DFT results

substitutional Co on Al sites at the Σ3 (112)[11̄0] STGB in CsCl-structured NiAl, 1.24 solute atoms/nm² by PBEsol + Landauer transport (remark: the same calculation in r2SCAN missed its lab check on pure metals' clean boundaries; the functionals differ widely on the added resistance; what a magnetic solute adds depends strongly on the functional; may not be converged) → increase in resistance-area product over the clean boundary 0.131 fΩ m², specific resistance 0.412 fΩ m², mean probability of electron backscattering at the interface 30.2 %, Landauer–Büttiker conductance per unit area 0.7332 ×10¹⁵ S/m²
S-decorated asymmetric Σ75 (3 4̄ 0)/(2 1̄1 10) grain boundary (52.2°) in bcc Mo, lowest-lying configuration found, 1.34 solute atoms nm⁻² by LAK + Landauer transport (remark: the same calculation in r2SCAN missed its lab check on pure metals' clean boundaries) → increase in resistance-area product over the clean boundary 0.069 fΩ m², specific resistance 1.07 fΩ m², electron reflection coefficient R (mean), (3 4̄ 0) side incidence 55.2 %, electron reflection coefficient R (mean), (2 1̄1 10) side incidence 54.5 %, Landauer–Büttiker conductance per unit area 0.5133 ×10¹⁵ S/m²
H at the (10-13)[1-210] symmetric tilt grain boundary in hcp Ru, interstitial, 1.5 solute atoms per nm² by PBEsol + Landauer transport (remark: the same calculation in r2SCAN missed its lab check on pure metals' clean boundaries; may not be converged) → increase in resistance-area product over the clean boundary 0.004 fΩ m², specific resistance 0.325 fΩ m², mean probability of electron backscattering at the interface 36.3 %, Landauer–Büttiker conductance per unit area 1.116 ×10¹⁵ S/m²
Ru at the Σ5 (310)[001] symmetric tilt grain boundary in fcc Cu, substitutional (Cu replaced), solute loading 4.95 atoms per nm² by PBEsol + Landauer transport (remark: the same calculation in r2SCAN missed its lab check on pure metals' clean boundaries; what a magnetic solute adds depends strongly on the functional; the functionals differ on the solute's moment; may not be converged; its magnetic state is unsure) → increase in resistance-area product over the clean boundary 0.475 fΩ m², specific resistance 0.627 fΩ m², mean probability of electron backscattering at the interface 41.8 %, Landauer–Büttiker conductance per unit area 0.6672 ×10¹⁵ S/m²
substitutional Si on Al sites at the Σ3 (111)[11̄0] STGB in CsCl-structured RuAl, 1.62 solute atoms/nm² by LAK + Landauer transport (remark: the same calculation in r2SCAN missed its lab check on pure metals' clean boundaries; the solute hardly binds there; the solute's site lies off the boundary plane; may not be converged) → increase in resistance-area product over the clean boundary -0.070 fΩ m², specific resistance 1.45 fΩ m², mean probability of electron backscattering at the interface 66.8 %, Landauer–Büttiker conductance per unit area 0.4597 ×10¹⁵ S/m²
Si at the Σ5 (210)[001] symmetric tilt grain boundary in fcc Ir, substitutional (Ir replaced), solute loading 3.03 atoms per nm² by PBEsol + Landauer transport (remark: the same calculation in r2SCAN missed its lab check on pure metals' clean boundaries; may not be converged) → increase in resistance-area product over the clean boundary 0.275 fΩ m², specific resistance 0.723 fΩ m², mean probability of electron backscattering at the interface 59.8 %, Landauer–Büttiker conductance per unit area 0.8283 ×10¹⁵ S/m²